Calculated properties

AlZnAsSe in Pmn2₁, temperature: 900, bands: hse06, carriers: holes, doping: 19 by AMSET without the carriers' screening of phonons (r²SCAN's bands fitted to HSE06's, with spin-orbit coupling) → Seebeck coefficient calculated with AMSET at 900 K and a hole concentration of 10¹⁹ cm⁻³ 454 μV/K, maximum p-type power factor at 900 K from AMSET 13.7 μW/(cm K²), maximum p-type power factor along the best axis at 900 K from AMSET 16.7 μW/(cm K²), ratio of the maximum p-type power factor along the best axis to the worst-axis power factor at the same carrier concentration (AMSET, 900 K) 1.3, peak p-type ZT at 900 K with an assumed lattice thermal conductivity 0.74